First-principles data

crystal; space group; case; method; result
ZrSnPt₃Se₁₀; P3m1; -; r²SCAN+D3(BJ); "lattice constant a 3.755 Å; lattice constant c 28.04 Å; density 7.689 g/cm³; mean distance to the nearest neighbour 2.586 Å; shortest distance from Sn to its first shell of neighbours 2.690 Å; longest distance from Sn to its first shell of neighbours 2.696 Å"
TiSiC₂; P3m1; at 12 GPa; DFT-HSE06; "lattice constant a 3.195 Å; lattice constant c 4.912 Å; density 3.822 g/cm³; mean distance to the nearest neighbour 1.879 Å; shortest distance from C to its first shell of neighbours 1.845 Å; longest distance from C to its first shell of neighbours 2.064 Å"